At the PET-MAD-S 1.6 (machine-learned potential) level, AlMo (R-3m) shows a ΔEf of 0.02 eV per atom.